Compound & Symmetry & System & Functional & Remark & Result \\
\hline
GeRu3Si2Ti3 & P-6 & - & DFT (LDA) & - & mean atomic volume 13.9 Å^3/atom \\
Lu3RuGa2Zn3 & P-62m & on the lattice of Sc3RuGa2Zn3 & DFT-r2SCAN & - & D(E) averaged from about 0.2 eV below to about 0.2 eV above E_F 0.800 states/eV per atom; elastic stiffness constant C11 156.1 GPa; elastic stiffness constant C12 88.20 GPa; elastic stiffness constant C13 116.5 GPa; elastic stiffness constant C33 148.7 GPa; elastic stiffness constant C44 65.36 GPa \\
HgO2Zn & R-3m & -1.6% biaxial strain in the (10-10) plane & optB88-vdW & doubtful: a label or description may not fit the structure that was computed & electron band mass 0.39 m_e \\
FeNi6Sn & P4/mmm & - & MACE-MPA-0 (machine-learned potential) & - & formation energy -0.13 eV/atom \\
BGa3P4 & Amm2 & - & DFT-r2SCAN & doubtful & electron band mass 0.36 m_e \\
SeSn3Te2 & P-3m1 & +1% uniaxial strain along [0001] & DFT-r2SCAN & - & a-axis lattice constant 4.414 Å; c 10.90 Å; density ρ 6.230 g/cm^3; mean NN distance 3.109 Å; shortest Se–X distance (X in the first shell) 3.042 Å; maximum first-shell bond length around selenium 3.042 Å \\
Al3Ir3Ti2 & R-3m & - & DFT-HSE06 & - & formation energy -0.78 eV/atom \\
Cd2Mg6S9Te3Zn4 & Pm & - & PBEsol+D3(BJ) & - & theoretical bandgap energy 0.40 eV \\